TiNbCuAl3 (R3m) by PET-OMAD-S (machine-learned potential) -> elastic tensor component C44 88.70 GPa, Poisson's ratio (Hill) 0.211, polycrystalline longitudinal sound velocity 6.894 km s⁻¹, polycrystalline shear wave velocity 4.172 km s⁻¹, θ_D from elastic constants 558.6 K
MgNbRh2 (P4/mmm, #123) by PET-OMat-S (machine-learned potential) -> elastic tensor component C44 71.56 GPa, Poisson's ratio (Hill) 0.319, polycrystalline longitudinal sound velocity 4.888 km s⁻¹, polycrystalline shear wave velocity 2.521 km s⁻¹, θ_D from elastic constants 334.4 K
Be3Zn2O5 (R3m, #160) by MACE-MPA-0+D3(BJ) (machine-learned potential) -> elastic tensor component C44 31.94 GPa, Poisson's ratio (Hill) 0.344, polycrystalline longitudinal sound velocity 7.420 km s⁻¹, polycrystalline shear wave velocity 3.620 km s⁻¹, θ_D from elastic constants 585.7 K
Ca3AgMg2 (P4/mmm, #123) by MACE-MPA-0 (machine-learned potential) -> elastic tensor component C44 22.89 GPa, Poisson's ratio (Hill) 0.259, polycrystalline longitudinal sound velocity 4.196 km s⁻¹, polycrystalline shear wave velocity 2.393 km s⁻¹, θ_D from elastic constants 256.7 K
LiZrRhPb (F-43m, #216) by LDA -> elastic tensor component C44 81.37 GPa, Poisson's ratio (Hill) 0.306, polycrystalline longitudinal sound velocity 4.619 km s⁻¹, polycrystalline shear wave velocity 2.440 km s⁻¹, θ_D from elastic constants 318.6 K
GaAl6Sb7 (R3m, #160) by PET-OMat-S (machine-learned potential) -> elastic tensor component C44 24.85 GPa, Poisson's ratio (Hill) 0.259, empirically estimated Vickers hardness 4.222 GPa, polycrystalline longitudinal sound velocity 4.491 km s⁻¹, polycrystalline shear wave velocity 2.562 km s⁻¹, θ_D from elastic constants 272.3 K
NaAlS2 (R3m, #160) by PET-OMat-S (machine-learned potential) -> elastic tensor component C44 18.30 GPa, Poisson's ratio (Hill) 0.266, polycrystalline longitudinal sound velocity 6.191 km s⁻¹, polycrystalline shear wave velocity 3.494 km s⁻¹, θ_D from elastic constants 438.3 K
LaTaAs2 (R-3m, #166) by MACE-MPA-0 (machine-learned potential) -> elastic tensor component C44 84.99 GPa, Poisson's ratio (Hill) 0.273, polycrystalline longitudinal sound velocity 4.297 km s⁻¹, polycrystalline shear wave velocity 2.402 km s⁻¹, θ_D from elastic constants 281.7 K
Hg4SSe2Te (P-4m2, #115) by PET-OMat-S (machine-learned potential) -> elastic tensor component C44 20.56 GPa, Poisson's ratio (Hill) 0.345, polycrystalline longitudinal sound velocity 2.792 km s⁻¹, polycrystalline shear wave velocity 1.357 km s⁻¹, θ_D from elastic constants 144.1 K
NaRhS2 (P-3m1, #164) by SevenNet-0 (machine-learned potential) -> elastic tensor component C44 17.23 GPa, Poisson's ratio (Hill) 0.346, polycrystalline longitudinal sound velocity 4.678 km s⁻¹, polycrystalline shear wave velocity 2.271 km s⁻¹, θ_D from elastic constants 287.7 K
Al2BSb3 (I-4m2, #119) by PET-OMAD-S (machine-learned potential) -> elastic tensor component C44 38.38 GPa, Poisson's ratio (Hill) 0.280, empirically estimated Vickers hardness 4.785 GPa, polycrystalline longitudinal sound velocity 4.675 km s⁻¹, polycrystalline shear wave velocity 2.583 km s⁻¹, θ_D from elastic constants 292.8 K
YAlCO (R-3m, #166) by SevenNet-l3i5+D3(BJ) (machine-learned potential) -> elastic tensor component C44 93.37 GPa, Poisson's ratio (Hill) 0.259, polycrystalline longitudinal sound velocity 7.986 km s⁻¹, polycrystalline shear wave velocity 4.553 km s⁻¹, θ_D from elastic constants 636.7 K
In6GaSb2As5 (R3m, #160) by PBEsol -> elastic tensor component C44 22.40 GPa, Poisson's ratio (Hill) 0.293, empirically estimated Vickers hardness 3.812 GPa, polycrystalline longitudinal sound velocity 3.921 km s⁻¹, polycrystalline shear wave velocity 2.122 km s⁻¹, θ_D from elastic constants 229.2 K
Ag2CuAsS4 (I-42m, #121) by MACE-MPA-0 (machine-learned potential) -> elastic tensor component C44 20.95 GPa, Poisson's ratio (Hill) 0.368, polycrystalline longitudinal sound velocity 3.961 km s⁻¹, polycrystalline shear wave velocity 1.808 km s⁻¹, θ_D from elastic constants 217.8 K
Zr4AlSiN2 (P-6m2) by PET-MAD-S 1.6 (machine-learned potential) -> elastic tensor component C44 121.5 GPa, Poisson's ratio (Hill) 0.231, polycrystalline longitudinal sound velocity 6.733 km s⁻¹, polycrystalline shear wave velocity 3.981 km s⁻¹, θ_D from elastic constants 520.9 K
Zr2MoC2N (P-3m1, #164) by PET-OMAD-S (machine-learned potential) -> elastic tensor component C44 192.5 GPa, Poisson's ratio (Hill) 0.246, polycrystalline longitudinal sound velocity 7.815 km s⁻¹, polycrystalline shear wave velocity 4.536 km s⁻¹, θ_D from elastic constants 664.5 K